First-principles data

c-boron nitride, zinc substitutional on boron, charge +1, spin 1, about C3v symmetry, nucleus: B with 4 N at 1.56 to 1.57 Å, 2.78 Å from the atom with the most spin, mean of 6 alike
functional: HSE06
e²qQ/h for ¹¹B: -0.12 MHz
local spin population from Voronoi analysis: -0.002 electrons
atomic s spin population ρs (PAW sphere): -0.001 electrons
integrated p spin density inside the atomic PAW sphere: -0.002 electrons

amorphous Hf₂Si₂O₅N₂ network, one H2 molecule, lowest-energy interstitial site of one cell, centre 2.59 Å from the nearest pristine host atom, shortest contact with the host H···Hf 2.58 Å
functional: r2SCAN on r2SCAN+rVV10 geometries
remark: not checked against measurements; a learned potential made the glass
solution energy E_sol (gas-phase reference, negative = bound): -0.17 eV

exchange reaction WH₂(O)F₂(g) + BH₃(g) → WH₃(O)F(g) + BH₂F(g)
functional: ωB97X-D3(BJ)
ΔSr(T = 298 K, P = 1 bar): 13.6 J/(mol K)
ZPE contribution to the enthalpy of reaction: 4.0 kJ/mol

interstitial Cl atom in the vicinity of the SiO₂/Si₃N₄ interface, within amorphous SiO₂, 2.5 Å off interface 2, attached to 1 N in charge state q = +1, to 1 Si in charge state q = -1
functional: HSE06
remark: one site in one model; its depth differs with its charge; this method missed its lab check
effective U for charge state 0: 0.85 eV

diamond cubic Si (Fd-3m), S on Si's site, charge +1, spin 1/2, about Td symmetry, nucleus: Si with 4 Si at 2.35 to 2.37 Å, 3.77 Å from the atom with the most spin, mean of 12 alike
functional: PBEsol on HSE06 geometries
local spin population from Voronoi analysis: 0.009 electrons

ScBr₃* → ScBr₂* + Br* on H-precovered Al/Sc-terminated Al₃Sc(111) (10.3 H/nm²), lateral cell area: 1.16 nm²
functional: RPBE//rev-vdW-DF2
remark: the barrier may be too high, as the path starts above the reactants' lowest state; no saddle was found on the path
energy of the highest point on the proposed path relative to the adsorbed reactant: 1.00 eV
energy of the highest point on the proposed path relative to the gas-phase reactant: -0.33 eV
shift in the gas-referenced energy maximum of the proposed path relative to the clean surface: 0.89 eV

H-covered AlN(000-1), reaction Mg(C5H5)2(g) + H* → MgC5H5* + C5H6(g) (exchange with a surface group; the molecule's C atom bonds to the surface group's H atom, and the rest of the molecule stays on the surface) at a surface N atom, H on three top atoms in four, 1.00 nm² cell
functional: HSE06-D3(BJ)//r2SCAN+rVV10
remark: not checked against measurements; crowded by its periodic images
activation barrier relative to the adsorbed state: 1.43 eV
ΔE‡ measured from the infinitely separated reactants: 0.11 eV
Eb,rev referenced to the adsorbed products: 1.14 eV

K interstitial in a-Al₃O₃N, q = +1, midgap Fermi level, mean over the most stable site in each supercell
functional: HSE06 on r2SCAN geometries
remark: not checked against measurements; a learned potential made the glass; the glass settled further in some cells
E_sol vs. isolated K atom: -0.95 eV

fully oxygen-covered TiN(111), with the O adatoms extending the N sublattice and a third of them carrying H, Al atom (in C2H6Al; bonded to 2 C, and to 2 O of the surface) of the adsorbed product of the step O-H* + AlMe3 → O-AlMe2* + CH4, adsorbed at an areal density of 1.08/nm²
functional: RPBE ΔSCF on r2SCAN+rVV10 geometries
remark: not checked against measurements; an idealized termination; the product may have lower forms
core-level Al 2p3/2 binding-energy shift (relative to Al bonded to 3 C in gaseous AlMe3, after adding the adsorbate-free surface's work function): -2.29 eV

3C-SiC(001) (2×1), H-covered apart from the site, reaction H(g) + CH3* → CH4(g) (abstraction by a radical) at a surface Si atom, neighbouring Si site occupied by H, cell area 1.52 nm²
functional: HSE06-D3(BJ)//r2SCAN+rVV10
remark: r2SCAN+rVV10 missed its lab check on barriers; a higher saddle may lie on the way; the surface has already gained unpaired spins
activation barrier relative to the adsorbed state: 1.40 eV

hydroxylated hexagonal La2O3(0001), with 10.0 OH per nm², reaction O-H* + La(iPrCp)3 → O-La(iPrCp)2* + iPrCpH (first ligand exchange), 1.20 nm² cell
functional: rev-vdW-DF2//r2SCAN+rVV10
remark: not checked against measurements
reactant adsorption energy (negative if bound): -1.80 eV
E_rxn (separated products vs. separated reactants): -0.86 eV
energy change from the separated reactants to the separated products, at the energetically preferred site found: -1.17 eV
reaction energy ΔE, separated reactants → adsorbed products (before desorption): -1.44 eV
desorption energy of the gaseous product: 0.58 eV

alpha-gallium mononitride, beryllium–aluminum defect pair (Be_Ga–Al_Ga), charge 0, spin 1/2, about Cs symmetry, nucleus: N with 4 Ga at 1.95 Å, 2.99 Å from the atom with the most spin, mean of 2 alike
functional: HSE06
integrated p spin density inside the atomic PAW sphere: 0.031 electrons

otherwise H-terminated Ge(001)-(2×1), reaction SiH2CH3* + H* → SiH2* + CH4(g) (elimination from an adsorbed fragment; the group's CH3 leaves with the other site's H) at neighbouring atoms of two dimers in one row (Ge-SiH2CH3 and Ge-H), lateral cell area of 2.56 nm²
functional: rev-vdW-DF2//r2SCAN+rVV10
remark: not checked against measurements
E_rxn to the isolated products, best site sampled: 0.65 eV

zinc-blende CdTe (F-43m), P on Cd's site
functional: HSE06
remark: spin-orbit coupling matters here, and is left out
transition level ε(+1/0) measured from the VBM: 1.16 eV
donor ionization energy (+1/0): 0.42 eV

gas-phase protolysis Rh(CH2CHCHCH2)Cp + HCl → Rh(CH₂CHCHCH₂)Cl + CpH
functional: r2SCAN-D4//ωB97X-D3(BJ)
remark: the same calculation in ωB97M-V missed its lab check on transition metals' reaction enthalpies
enthalpy change from reactants to products at 298 K: 90.3 kJ/mol

amorphous InGaZnO4 of low density (4.75 g/cm³), O atom (neighbours Zn at 1.91 Å (which has 3 O), In at 2.10 Å (5 O), In at 2.10 Å (4 O); 2.87 Å from the defect) at an O vacancy (charge 0; the missing O was bonded to 2 In, 1 Ga and 1 Zn; nearest metals Zn at 1.8 Å, Ga at 1.9 Å, In at 2.6 Å, In at 2.6 Å and Ga at 3.3 Å), 1 eV broadening, energy scale calibrated to ZnO's measured peak
functional: LAK with a full core hole on r2SCAN geometries
remark: such values missed their lab check; a learned potential made the glass
oxygen K-edge XAS onset (0.25 Mb cross-section threshold): 531.30 eV
E_centroid (O K-edge XAS, 528–548 eV): 538.36 eV
energy of the 1st of 3 peaks in the oxygen K-edge X-ray absorption spectrum: 532.5 eV
energy of the 2nd of 3 peaks in the O K-edge XANES: 539.5 eV
O K-edge XANES peak position (peak 3 of 3): 544.5 eV

adsorbate-free Al(111), band of the symmetric C-H stretch of CH3 bonded to Al (one mode per cell) at the reacting site after the step SiMe3* → SiMe2* + Me* (earlier: SiMe3(NMe2) dissociates at its bond to NMe2), A_cell = 1.1 nm²
functional: r2SCAN+rVV10
remark: such values missed their lab check in r2SCAN+rVV10; the product may have lower forms
harmonic vibrational frequency: 2984 cm^-1
ν_anh (Morse estimate): 2853 cm^-1
harmonic frequency ω of the deuterated analog (D for H): 2142 cm^-1

monoclinic HfO2 (P21/c), Lu on Hf's site next to Nb on Hf's site, in its lowest form at each charge
functional: HSE06
remark: the supercell may bias an open shell's anisotropy; not checked against measurements
ΔEf (q = -1, EF = E_VBM) at a hydrostatic volume change ΔV/V0 = -1.5%: 78 meV
ΔEf (q = -1, EF = E_VBM) at a hydrostatic volume change ΔV/V0 = +1.5%: -65 meV
change in defect formation energy at -2% biaxial strain in the (001) plane for charge state -1, with the Fermi level at the VBM: 199 meV
change in defect formation energy at +2% biaxial strain in the (001) plane for charge state -1, with the Fermi level at the VBM: -176 meV
strain-induced shift in formation energy for charge state q = -1 with EF at the valence band maximum, uniaxial stress along [100], ε = -1%: 61 meV
strain-induced shift in formation energy for charge state q = -1 with EF at the valence band maximum, uniaxial stress along [100], ε = +1%: -62 meV

rhombohedral ordered PbZr₀.₅Ti₀.₅O₃ (R3m, rhombohedral), cobalt substitutional on titanium
functional: G0W0@r2SCAN + r2SCAN relaxation energies
remark: less sure for a partly filled d or f shell; the host's gap is unsure; not converged with the cell's size; not checked against measurements
acceptor ionization energy (0/-1): 0.88 eV

solid Ce(C13H32N3Si2)2(C6H16NSi) (C13H32N3Si2 has SMILES CC(C)N=C([N-]C(C)C)N([Si](C)(C)C)[Si](C)(C)C, C6H16NSi has SMILES CC(C)[N-][Si](C)(C)C), molecular crystal in the P21/c structure, primitive cell of 4 formula units
functional: rev-vdW-DF2
mass density: 1.200 g/cc
lattice constant along the unique axis: 15.694 angstrom

self-trapped holes (a peroxide at charge +2) in amorphous Ga-Zn oxide (Ga:Zn = 1:5), on atoms up to a few Å from an O site at the VB top, whose original bonds measured 1.89 Å to Ga and 2.02, 2.08 and 2.16 Å to Zn
functional: r2SCAN
remark: a learned potential made the glass; not checked against measurements, and a related check on crystals missed; a single hole may be bound too weakly; one site in one model; includes a lasting rearrangement of the glass; a lower form of another sort isn't counted; the holes would rather be in the valence band
effective correlation energy U: -1.41 eV

the aqueous oxidation of the Si-Si bond of Si(SiH3)F2-SiH3 (a cluster model of silicon) by HO2⁻, 2 further explicit waters, etchant at 1 mol/L, multistep oxidation
functional: r2SCAN-D4/SMD//B3LYP-D4
remark: this method missed its lab check; in ωB97M-V/SMD it lies below a neighboring minimum, so is no barrier from that side
G_rel of the 1st TS (forming Si–O bond, 25 °C, zero at separated reactants): 18.1 kJ/mol

amorphous In-Zn-O with In:Zn = 1:3, Zn atom (bonded to 4 O; 3.04 Å from the defect) at an O vacancy holding one H (charge -1; as H on metal; the missing O was bonded to 2 In and 2 Zn; nearest metals Zn at 2.1 Å, In at 2.2 Å, In at 2.3 Å, Zn at 2.8 Å and Zn at 3.0 Å)
functional: r2SCAN
remark: such values missed their lab check; a learned potential made the glass; it may ionize in a larger cell; metals trap two of the electrons, and in HSE06 such forms are almost never as stable as charge +1
QCC C_Q for Zn-67: 22.3 MHz
asymmetry parameter η of the electric field gradient tensor: 0.08

rupture of the Si–N linkage upon OH⁻ attack on SiF₃–NHSi(NH₂)₃ (a molecular model of silicon nitride) in aqueous media, microsolvated by 3 extra waters, 1 mol/L etchant, associative route
functional: ωB97M-V/SMD//B3LYP-D4
remark: this method missed its lab check
ΔG_TS4 relative to the sum of the isolated reactants (Si-N scission, T = 25 °C): -30.1 kJ/mol
G_rel of the product complex (25 °C, reference: infinitely separated reactants): -89.6 kJ/mol

monoclinic (P21/c) HfO2 with Y on 6.25% of the cation sites and compensating vacancies on 1.56% of the O sites, with the dopants filling adjacent cation planes in turn, normal to the polar phase's c axis, stress-free, Hf30Y2O63 cell
functional: LDA
remark: not checked against measurements
energy relative to the polar orthorhombic Pca2_1 phase: -39.3 meV per formula unit

gaseous Hf(vinyl)(OMe)3, name: trimethoxo(vinyl)hafnium
functional: G0W0@ωB97X-D3(BJ)//ωB97X-D3(BJ)
remark: not checked against measurements
EB of occupied level 13 (numbered from the HOMO, degenerate levels grouped): 23.2 eV
EB of occupied level 14 (numbered from the HOMO, degenerate levels grouped): 30.1 eV

hexagonal cobalt metal (Co) (P6₃/mmc, hexagonal), step edge parallel to [-12-10] (vicinal tilt toward (0001)) between (10-11) terraces, monolayer-high step on the unreconstructed (10-12) vicinal surface, 5.5 Å wide terraces with closely spaced top two planes, PBEsol minimum-energy edge termination with 7-fold coordinated Co as its least coordinated atom
functional: r2SCAN+rVV10 on rescaled PBEsol geometries
remark: such dipoles came out smaller than the few measured ones
step dipole moment per repeat unit (positive when it reduces the work function): 0.091 D

Al(N(CH3)2)3 adsorbed on Al/Ni-terminated NiAl(110) precovered with 6.1 Cl per nm², lateral cell area: 1.64 nm²
functional: rev-vdW-DF2
remark: the search may have missed a lower arrangement of the layer
minimum bond length from adsorbed-species aluminum to surface nickel: 2.41 angstrom
shortest Al_ads–Al_surf distance: 2.86 angstrom
minimum bond length from adsorbed-species nitrogen to surface aluminum: 2.04 angstrom
longest Al-N bond length in the adsorbate: 2.00 angstrom
longest C-N bond length in the adsorbate: 1.49 angstrom

beta-trisilicon tetranitride, hydrogen–vacancy defect pair (Hᵢ–V_Si), N↑ − N↓ equivalent to 0 μB at q = -1 and 1 μB at q = -2, higher-lying local minimum at q = -1
functional: DD-r2SCAN
remark: a lower electronic state was found; one charge is never the lowest (negative U); such barriers missed their lab check, and real ones can be far lower
classical barrier for hole capture at charge state -2 (configuration-coordinate diagram): 0.10 eV
Marcus hole-capture barrier, q = -2: 0.05 eV

amorphous In-Zn-O with In:Zn = 2:1, O atom (of a hydroxyl; neighbours Zn at 2.05 Å (which has 5 O), In at 2.20 Å (6 O); H at 0.969 Å; 0.97 Å from the defect) at interstitial H (charge +1; as a hydroxyl; nearest metals Zn at 2.4 Å, In at 2.6 Å, In at 2.8 Å, In at 2.8 Å and In at 3.4 Å), broadening width 1 eV, energies corrected to reproduce the experimental peak in ZnO
functional: r2SCAN with a full core hole
remark: such values missed their lab check; a learned potential made the glass; includes a lasting rearrangement of the glass
oxygen K-edge XAS onset (0.25 Mb cross-section threshold): 532.49 eV
E_centroid (O K-edge XAS, 528–548 eV): 538.96 eV
energy of the 1st of 3 peaks in the oxygen K-edge X-ray absorption spectrum: 535.2 eV
energy of the 2nd of 3 peaks in the O K-edge XANES: 538.5 eV
O K-edge XANES peak position (peak 3 of 3): 539.9 eV

one Cl atom replacing one O atom in amorphous In-Ga-Zn oxide (In:Ga:Zn atomic ratio 1:4:1)
functional: HSE06 (relaxed in HSE06)
remark: a learned potential made the glass; not checked against measurements; the sites that gave a value needn't be typical
standard deviation over sites of the reaction energy for filling the O vacancy from ½Cl₂ (charge 0 when empty, +1 when filled, Fermi level at the CBM): 0.55 eV
standard deviation over sites of the reaction energy for filling the O vacancy from ½Cl₂ (charge +2 when empty, +1 when filled, Fermi level at the CBM): 0.70 eV

bixbyite diindium trioxide, oxygen–zirconium defect pair (Oᵢ–Zr_In), lowest-energy configuration for each charge state
functional: HSE06
remark: the pair may not be bound; the supercell may bias an open shell's anisotropy; not checked against measurements
ΔEf (q = +2, EF = E_VBM) at a hydrostatic volume change ΔV/V0 = -1.5%: 166 meV
ΔEf (q = +2, EF = E_VBM) at a hydrostatic volume change ΔV/V0 = +1.5%: -162 meV
E_f(ε) − E_f(0) for charge state q = +2 with EF at the VBM, biaxial strain ε = -2% in the (001) plane, most favorable orientation: 225 meV
E_f(ε) − E_f(0) for charge state q = +2 with EF at the VBM, biaxial strain ε = +2% in the (001) plane, most favorable orientation: -204 meV
ΔE_form (-1% strain, uniaxial stress ∥ [110], q = +2, EF at VBM, most stable orientation): 25 meV
ΔE_form (+1% strain, uniaxial stress ∥ [110], q = +2, EF at VBM, most stable orientation): -63 meV